Formula, Case, Theory, Remark, Result
"Mo (110), bare", "reaction MoOF4 → MoOF3* + F* at a full inhibitor layer of aniline (bound by aniline → C6H6N* + ½ H2; 2.6 per nm²), 1.54 nm² cell", r²SCAN+rVV10, "the inhibitors move aside, over an unknown barrier", shorter forming-or-breaking Mo-F distance at the TS 2.42 angstrom; max of the two reacting Mo-F distances at the TS 2.44 angstrom; saddle-point distance dTS between the reacting Mo atoms 3.00 angstrom
clean (100)-oriented TiN surface, "reaction MoF6 → MoF5* + F* at a full inhibitor layer of bis(dimethylamino)dimethylsilane (bound by SiMe2(NMe2)2 → SiC4H12N* + C2H6N*; 1.1 per nm²), less one molecule per cell,, 1.78 nm² cell", r²SCAN+rVV10, -, reacting Mo-F distance at the transition state 2.56 angstrom; reacting F-Ti distance at the transition state 1.99 angstrom